Simulation summary

CoIr$_{4}$ (I4/m, no. 87) by HSE12s → DOS within ~0.2 eV of E$_{F}$ 0.459 states/eV per atom, electron spin polarization in an energy window around E$_{F}$ -7.36 %, maximum site-projected spin moment 2.509 μB
FeSi, (110)-oriented slab, thickness ~14 Å, Os replacing the outermost Fe atoms by HISS → DOS within ~0.2 eV of E$_{F}$ 0.158 states/eV per atom
PdSeTe (P2$_{1}$/m, no. 11) by PBEsol → DOS within ~0.2 eV of E$_{F}$ 0.478 states/eV per atom
HfNbS$_{6}$Zr (P312, no. 149) by HSE06+D3(BJ) → DOS within ~0.2 eV of E$_{F}$ 0.392 states/eV per atom
Ni$_{5}$Pd (P$\bar{3}$m1, no. 164), (10$\bar{1}$0) surface plane, 8.8 Å slab by vdW-DF2 → DOS within ~0.2 eV of E$_{F}$ 1.562 states/eV per atom, electron spin polarization in an energy window around E$_{F}$ -77.28 %, maximum site-projected spin moment 0.808 μB
Ir$_{3}$Sn$_{4}$ (R$\bar{3}$m, no. 166), (10$\bar{1}$1) surface plane, 7.1 Å slab by optPBE-vdW (remark: doubtful) → DOS within ~0.2 eV of E$_{F}$ 0.463 states/eV per atom
IrTe$_{5}$ (C2/m, no. 12), (010) surface plane, 4.1 Å slab by MS1 (remark: doubtful) → DOS within ~0.2 eV of E$_{F}$ 0.321 states/eV per atom
Al$_{4}$NiPtRu$_{2}$ (P4/mmm, no. 123), (110) surface plane, 10.6 Å slab by HSE12 (remark: doubtful) → DOS within ~0.2 eV of E$_{F}$ 0.255 states/eV per atom
InPdZr$_{6}$ (I4/mmm, no. 139), (100) surface plane, 4.4 Å slab by r2SCAN → DOS within ~0.2 eV of E$_{F}$ 1.024 states/eV per atom
SrAg2GaSi (I4mm), (100) surface, 8.9 Å film by r2SCAN → DOS within ~0.2 eV of E$_{F}$ 0.305 states/eV per atom
Ti2ZnAl (P4/mmm) by r2SCAN → DOS within ~0.2 eV of E$_{F}$ 0.896 states/eV per atom, ⟨v$_{F}$⟩ 2.885 10⁵ m/s
In$_{3}$IrRh$_{2}$, (010)-oriented slab, ~13 Å thick ({110} of the parent cubic lattice) by r2SCAN → DOS within ~0.2 eV of E$_{F}$ 0.496 states/eV per atom
PdTa (P4/mmm, no. 123), (110) surface plane, 9.8 Å slab by LDA (VWN) → DOS within ~0.2 eV of E$_{F}$ 0.977 states/eV per atom
AlPb$_{2}$Ti$_{5}$ (I4/mcm, no. 140), (100) surface plane, 10.6 Å slab by HSE06 → DOS within ~0.2 eV of E$_{F}$ 0.790 states/eV per atom
As$_{2}$PtRb$_{4}$ (R$\bar{3}$m, no. 166), (11$\bar{2}$0) surface plane, 14.5 Å slab by AM05 → DOS within ~0.2 eV of E$_{F}$ 0.961 states/eV per atom
Se$_{2}$SnTa (P$\bar{6}$m2, no. 187), (11$\bar{2}$0) surface plane, 6.8 Å slab by PBEsol → DOS within ~0.2 eV of E$_{F}$ 0.284 states/eV per atom
AuGe$_{2}$In$_{3}$Sr$_{3}$ (P$\bar{6}$2m, no. 189), (10$\bar{1}$0) surface plane, 13.0 Å slab by r2SCAN → DOS within ~0.2 eV of E$_{F}$ 0.401 states/eV per atom
Ni$_{4}$Pd, (110)-oriented slab, ~8 Å thick ({210} of the parent cubic lattice) by HSEsol → DOS within ~0.2 eV of E$_{F}$ 0.254 states/eV per atom, electron spin polarization in an energy window around E$_{F}$ -15.68 %, maximum site-projected spin moment 1.071 μB
Mn$_{2}$SiTa (Fm$\bar{3}$m, no. 225), (110) surface plane, 8.2 Å slab by HISS → DOS within ~0.2 eV of E$_{F}$ 0.169 states/eV per atom, electron spin polarization in an energy window around E$_{F}$ -66.90 %, maximum site-projected spin moment 3.515 μB
YNi2CuGa4 (R-3m) by r²SCAN+rVV10 → DOS within ~0.2 eV of E$_{F}$ 0.413 states/eV per atom
Ag4Al5 (P-1), (100) surface, 8.1 Å film by PBEsol (remark: doubtful) → DOS within ~0.2 eV of E$_{F}$ 0.440 states/eV per atom
Co$_{3}$Ni$_{3}$Ru (R3m, no. 160), (11$\bar{2}$0) surface plane, 6.3 Å slab by PBEsol → DOS within ~0.2 eV of E$_{F}$ 1.440 states/eV per atom, electron spin polarization in an energy window around E$_{F}$ -55.76 %, maximum site-projected spin moment 1.901 μB
SbTi$_{3}$ (I4/mcm, no. 140), (100) surface plane, 10.4 Å slab by HSE06 → DOS within ~0.2 eV of E$_{F}$ 0.917 states/eV per atom
CaRuSn (P4/nmm, no. 129), (100) surface plane, 13.5 Å slab by r2SCAN → DOS within ~0.2 eV of E$_{F}$ 0.515 states/eV per atom
Au$_{3}$CaZn$_{3}$ (P6$_{3}$/m, no. 176), (0001) surface plane, 6.3 Å slab by PBEsol (remark: doubtful) → DOS within ~0.2 eV of E$_{F}$ 0.369 states/eV per atom
Ti2TaNbO8 (Immm), (010) surface, 9.9 Å film by r2SCAN → DOS within ~0.2 eV of E$_{F}$ 0.181 states/eV per atom, electron spin polarization in an energy window around E$_{F}$ 93.93 %, maximum site-projected spin moment 0.713 μB
Co$_{4}$Fe$_{4}$Ni$_{5}$ (I4/m, no. 87), (100) surface plane, 8.9 Å slab by PBEsol → DOS within ~0.2 eV of E$_{F}$ 1.059 states/eV per atom, electron spin polarization in an energy window around E$_{F}$ -65.38 %, maximum site-projected spin moment 3.083 μB
Pt3Ni4 (Immm), (010) surface, 7.1 Å film by WC → DOS within ~0.2 eV of E$_{F}$ 1.676 states/eV per atom, electron spin polarization in an energy window around E$_{F}$ -61.69 %, maximum site-projected spin moment 0.803 μB
Hf$_{6}$Ti$_{2}$Zr (P6/mmm, no. 191), (10$\bar{1}$0) surface plane, 4.2 Å slab by HSE06 → DOS within ~0.2 eV of E$_{F}$ 0.911 states/eV per atom
LaScSe$_{2}$, (11$\bar{2}$0)-oriented slab, thickness ≈ 12 Å, indices referred to the ordered cell, Y substituted for the outermost La by r2SCAN → DOS within ~0.2 eV of E$_{F}$ 0.494 states/eV per atom
MnNb$_{2}$S$_{6}$ (C2/m, no. 12) by rVV10 (remark: not the ground state) → DOS within ~0.2 eV of E$_{F}$ 0.315 states/eV per atom, electron spin polarization in an energy window around E$_{F}$ -51.06 %, G$_{VRH}$ 23.47 GPa, Hill-averaged Young's modulus 59.73 GPa, maximum site-projected spin moment 2.857 μB, Poisson's ratio (Hill) 0.272
La3Pt3P2 (Cmcm), (001) surface, 7.7 Å film by PBEsol → DOS within ~0.2 eV of E$_{F}$ 0.657 states/eV per atom